Calculated properties

[SevenNet-l3i5 (machine-learned potential)] Pd-Ga-Sn compound Pd3Ga2Sn2 (Cm, no. 8): B0 = 85 GPa
[DFT (PBEsol)] cubic perovskite barium titanate, under uniaxial strain of -0.5% in the [110] direction (remark: doubtful): reciprocal of the direction-averaged inverse hole effective mass = 1.143 m_0